{"formula": "BeCd5S3Se3", "sg": "P3m1, trigonal", "xc": "DFT-PBEsol", "hole mass (harmonic mean over directions) [m_e]": 0.311}
{"formula": "Mg3GeS2Se2", "sg": "Cmmm, orthorhombic", "xc": "DFT-r2SCAN", "hole mass (harmonic mean over directions) [m_e]": 0.478, "median energy of the optical transitions [eV]": 4.916}
{"formula": "Al2Sr2O5", "sg": "P4/mmm, tetragonal", "xc": "DFT-r2SCAN", "remark": "doubtful", "hole mass (harmonic mean over directions) [m_e]": 0.984}
{"formula": "C4H6N4O3S2", "sg": "P-1, triclinic", "case": "at 1 GPa", "xc": "DFT (LDA)", "remark": "doubtful", "hole mass (harmonic mean over directions) [m_e]": 5.187}
{"formula": "Au2MoO4", "sg": "Fd-3m", "xc": "HLE17", "hole mass (harmonic mean over directions) [m_e]": 2.757}
{"formula": "Al3Cu3SiSe8", "sg": "P-4, tetragonal", "xc": "DFT-r2SCAN", "hole mass (harmonic mean over directions) [m_e]": 0.666}
{"formula": "C26H8F4N4S2", "sg": "P21/c, monoclinic", "xc": "rVV10", "remark": "doubtful: the gap is so narrow that the bands may be inverted", "hole mass (harmonic mean over directions) [m_e]": 2.838}
{"formula": "Tl2Al2SeS3", "sg": "C2/m", "xc": "DFT-PBEsol", "hole mass (harmonic mean over directions) [m_e]": 1.125}
{"formula": "AlGaCdSe3Te", "sg": "P1, triclinic", "xc": "MS0", "hole mass (harmonic mean over directions) [m_e]": 0.425}
{"formula": "N", "sg": "P63/mmc, hexagonal", "case": "+2% biaxial strain in the (0001) plane", "xc": "PBEsol+D3", "remark": "doubtful", "hole mass (harmonic mean over directions) [m_e]": 3.317}
{"formula": "ordered Mg0.6Hg0.4S0.2Te0.8", "sg": "R3m, rhombohedral", "xc": "DFT-PBEsol", "hole mass (harmonic mean over directions) [m_e]": 0.149, "shear modulus (Hill average) [GPa]": 12.92, "Young's modulus (Hill average) [GPa]": 35.01, "elastic constant C11 [GPa]": 62.70, "elastic constant C12 [GPa]": 31.87}
{"formula": "high quartz (SiO2)", "case": "-0.8% uniaxial strain along [0001]", "xc": "DFT-r2SCAN", "remark": "doubtful", "hole mass (harmonic mean over directions) [m_e]": 2.404}
{"formula": "RbCdCO3H", "sg": "P-6m2", "xc": "DFT-r2SCAN", "remark": "doubtful", "hole mass (harmonic mean over directions) [m_e]": 3.895}
{"formula": "BiMgRaH", "sg": "P3m1, trigonal", "xc": "WC", "hole mass (harmonic mean over directions) [m_e]": 0.323}
{"formula": "ScAlNa2Te4", "sg": "P2/m, monoclinic", "xc": "mBEEF", "hole mass (harmonic mean over directions) [m_e]": 0.337}
{"formula": "RhBa3C3N3", "sg": "P63/m, hexagonal", "case": "at 4 GPa", "xc": "DFT-PBEsol", "hole mass (harmonic mean over directions) [m_e]": 1.098}